First-principles data

Formula	System	Theory	Remark	Result
a parallel bilayer of MoS2 in AbA BcB stacking	at +4% biaxial strain, sites lettered from the bottom, anions in capitals	rev-vdW-DF2	not checked against measurements; sensitive to the choice of valence shells	interlayer spacing between the facing atomic planes 2.958 Å
bilayer of α-In2Se3-type In2S3 (fourfold side down) in AbBcA BcCaB stacking	sites lettered from the bottom, anions in capitals	r2SCAN+rVV10	rough, as the gap is nearly or fully closed; a layer's own planes slip at some shifts, so it may keep its form only by symmetry	interlayer spacing between the facing atomic planes 2.986 Å; interlayer shear mode of rigid layers 15.0 cm-1; interlayer breathing mode of rigid layers 24.6 cm-1
antiparallel-stacked SnS2 bilayer in the AbC AcB configuration	sites lettered from the bottom, anions in capitals	r2SCAN+rVV10	-	interlayer spacing between the facing atomic planes 3.064 Å; interlayer shear mode of rigid layers 18.8 cm-1; interlayer breathing mode of rigid layers 32.0 cm-1
bilayer of H-MoSTe (Te-Mo-S from the bottom) on WSe2 in AbA BcB stacking	sites lettered from the bottom, anions in capitals, strained to a common lattice	LDA	not checked against measurements	interlayer spacing between the facing atomic planes 3.322 Å; electrostatic potential step (vacuum above minus below) -1368.9 mV; interlayer shear mode of rigid layers 15.6 cm-1; interlayer breathing mode of rigid layers 26.4 cm-1
vdW bilayer of Ga2S3 with α-In2Se3-type layers stacked AbBcA BaCcB and their four-coordinate sides pointing away from each other	sites lettered from the bottom, anions in capitals	rev-vdW-DF2	not checked against measurements; sensitive to the choice of valence shells	interlayer spacing between the facing atomic planes 3.071 Å
a bilayer of α-In2Se3-type Ga2Se3 (fourfold side down) in AbBcA BaAcB stacking	sites lettered from the bottom, anions in capitals	optB86b-vdW	not checked against measurements; rough, as the gap is nearly or fully closed; sensitive to the choice of valence shells	interlayer spacing between the facing atomic planes 3.164 Å
antiparallel-stacked PtS2 bilayer in the AbC AcB configuration	under a vertical pressure of 1 GPa, sites lettered from the bottom, anions in capitals	optB86b-vdW	not checked against measurements; sensitive to the choice of valence shells	interlayer spacing between the facing atomic planes 2.680 Å
two-layer InSe in parallel orientation (lower layer AbbA, upper layer BccB)	sites lettered from the bottom, anions in capitals	r2SCAN+rVV10	-	interlayer spacing between the facing atomic planes 3.121 Å; interlayer shear mode of rigid layers 12.7 cm-1; interlayer breathing mode of rigid layers 22.9 cm-1
bilayer α-In2Se3 with AbBcA BaCcB stacking (tetrahedral sides facing away from each other)	under a vertical pressure of 4 GPa, sites lettered from the bottom, anions in capitals	r2SCAN+rVV10	not checked against measurements; a layer's own planes slip at some shifts, so it may keep its form only by symmetry	interlayer spacing between the facing atomic planes 2.608 Å; electrostatic potential step (vacuum above minus below) 46.9 mV; interlayer shear mode of rigid layers 21.3 cm-1; interlayer breathing mode of rigid layers 37.2 cm-1; mean electrostatic potential at the upper layer's atoms minus the lower's 45.8 mV; electron transfer from the lower layer to the upper -1.99 ×10¹² cm⁻²
anti-aligned MgCl2-on-H-MoTe2 bilayer in the AbA BaC registry	sites lettered from the bottom, anions in capitals, strained to a common lattice	LDA	not checked against measurements	interlayer spacing between the facing atomic planes 3.312 Å; electrostatic potential step (vacuum above minus below) 173.4 mV; interlayer shear mode of rigid layers 17.5 cm-1; interlayer breathing mode of rigid layers 34.0 cm-1
single-layer MoSe2 capped with one H-MoSTe layer (S-Mo-Te, Te outermost) in AbA-BaB stacking order	sites lettered from the bottom, anions in capitals, strained to a common lattice	optB86b-vdW	not checked against measurements; sensitive to the choice of valence shells	interlayer spacing between the facing atomic planes 3.093 Å
1L SnSe2 on 1L GaSe in parallel orientation with AbbA BcA registry	sites lettered from the bottom, anions in capitals, strained to a common lattice	LDA	not checked against measurements	interlayer spacing between the facing atomic planes 3.004 Å; electrostatic potential step (vacuum above minus below) -108.7 mV; interlayer shear mode of rigid layers 15.0 cm-1; interlayer breathing mode of rigid layers 27.6 cm-1